According to HSE06 on r2SCAN geometries, an O atom (bonded to 1 Ga and 2 Zn at 1.84 to 1.97 Å) in amorphous 1:1:2 indium-gallium-zinc oxide (defect-free, quenched sample 3) (remark: such values missed their lab check; a learned potential made the glass) has a ¹⁷O NMR quadrupolar coupling parameter C_Q of 6.39 MHz.

According to r2SCAN with semicore states, an O atom (bonded to 1 In and 2 Ga at 1.86 to 2.10 Å) in a-In-Ga-O (cation ratio In:Ga = 1:5) (defect-free, quenched sample 1) (remark: such values missed their lab check; a learned potential made the glass) has a ¹⁷O NMR quadrupolar coupling parameter C_Q of 6.65 MHz.